We ran DFT (r2SCAN) on tetragonal La$_{2}$Ir$_{4}$ZnGe$_{3}$ (P$\bar{4}$m2) and found that its formation enthalpy is -0.8 eV atom⁻¹.